Compound	Symmetry	Case	Functional	Remark	Result
NbNiSi	P4222	-	LDA	-	DOS within ~0.4 eV of EF 0.855 states/eV per atom
orthorhombic CrMoN₂	#58	-	LDA	doubtful: the cells may differ in a second way, such as a distortion that only some of them made, so their differences needn't come from the stated change	DOS within ~0.4 eV of EF 0.587 states/eV per atom; energy per atom referenced to the Cc atomic arrangement 1.467 meV atom⁻¹
orthorhombic CoGe₂	#64	-	r²SCAN	-	DOS within ~0.4 eV of EF 0.386 states/eV per atom
trigonal Mo₃ReS₅Se₃	#156	+1.6% (0001) biaxial strain, out-of-plane dimension fixed	LDA	doubtful	DOS within ~0.4 eV of EF 0.248 states/eV per atom
orthorhombic Fe₂CoNiB₂	#28	+1.5% (001) biaxial strain, out-of-plane dimension fixed	PBEsol	-	DOS within ~0.4 eV of EF 0.889 states/eV per atom; DOS spin polarization near EF -33.11 %; maximum site-projected spin moment 1.871 μ_B; average of the two in-plane principal stresses (tension taken as positive) 7.647 GPa
PdRuFe4	Cmme	-	r²SCAN	-	DOS within ~0.4 eV of EF 0.751 states/eV per atom; DOS spin polarization near EF -24.02 %; maximum site-projected spin moment 2.972 μ_B
monoclinic TiTaNbO₆	#12	-	r²SCAN	-	DOS within ~0.4 eV of EF 0.264 states/eV per atom
hexagonal BaTaIr₆Si₄	#191	-	PBE	doubtful	DOS within ~0.4 eV of EF 0.556 states/eV per atom
orthorhombic NbW₂MoS₈	#25	biaxial ε∥ = +3%, (010) plane	PBE	-	DOS within ~0.4 eV of EF 0.224 states/eV per atom
orthorhombic Ca₂Cu	#62	under uniaxial strain of +2.4% in the [100] direction	PBE+D3(BJ)	-	DOS within ~0.4 eV of EF 0.785 states/eV per atom; E_strained − E_unstrained 1.773 meV atom⁻¹; longitudinal stress in uniaxial tension (+) or compression (−) 0.623 GPa
tetragonal CrNbN₂	#123	-	WC	-	DOS within ~0.4 eV of EF 0.455 states/eV per atom; DOS spin polarization near EF 0.71 %; maximum site-projected spin moment 2.212 μ_B
orthorhombic W₂TiMoSe₈	#25	-	r²SCAN+D3(BJ)	-	DOS within ~0.4 eV of EF 0.244 states/eV per atom
monoclinic ordered W₀.₇₅Mo₀.₂₅Si₂	#12	external pressure of 5 GPa	revTPSS	-	DOS within ~0.4 eV of EF 0.113 states/eV per atom
hexagonal ZrTaAlC	#186	-	r²SCAN+rVV10	-	DOS within ~0.4 eV of EF 0.316 states/eV per atom
orthorhombic Li₇Pb₂	#65	-	r²SCAN+SOC	-	DOS within ~0.4 eV of EF 0.186 states/eV per atom
ZrTaSi	Pnma	-	SCAN	-	DOS within ~0.4 eV of EF 0.506 states/eV per atom